Within r²SCAN, trigonal Ga$_5$InCo$_6$ [No. 164] is found to have a shear modulus G of 80 GPa and an elastic modulus of 207 GPa.